[a mean-field microkinetic model on optB88-vdW//rev-vdW-DF2 (worse than guessing on published processes)] thermal ALD of TiSi2 on Si-terminated C54 TiSi2(111) using Ti(CH3)Cl3 followed by SiH2I2, doses: 10 Pa for 2 s then 100 Pa for 10 s, with 5 s purges (remark: this model missed its lab check; the model has no sink for the precursor's carbon, so any that stays limits growth; saturation is unsure, as dense layers rebuild the surface; no growth of TiSi2, with solid C favoured; that may be false, as this functional puts deposition too far uphill; not yet steady): net growth per cycle of silicon at a deposition temperature of 400 °C = 0.00 atoms/nm², net growth per cycle of titanium at a deposition temperature of 400 °C = 0.00 atoms/nm²
[a mean-field microkinetic model on RPBE//rev-vdW-DF2 (worse than guessing on published processes)] thermal ALD of WSi2 on Si-terminated tetragonal WSi2(112) from W(CO)6, then SiH2Cl2, doses: 10 Pa for 2 s then 100 Pa for 10 s, with 5 s purges (remark: this model missed its lab check; growth from the precursor alone may be false; the model has no sink for the precursor's carbon, so any that stays limits growth; no growth of WSi2; that may be false, as this functional puts deposition too far uphill): net growth per cycle of silicon at a deposition temperature of 100 °C = 0.00 atoms/nm², net growth per cycle of tungsten at a deposition temperature of 100 °C = 0.00 atoms/nm², net growth per cycle of silicon at a deposition temperature of 200 °C = 0.00 atoms/nm², net growth per cycle of tungsten at a deposition temperature of 200 °C = 0.00 atoms/nm², net growth per cycle of silicon at a deposition temperature of 300 °C = 0.00 atoms/nm², net growth per cycle of tungsten at a deposition temperature of 300 °C = 0.00 atoms/nm²